DFT results

formula, symmetry, theory, E_nonpolar − E_polar [meV/atom], polarization switching barrier [meV/atom]
AgZnScS3, R3m, DFT (r2SCAN), 0.5, 4.0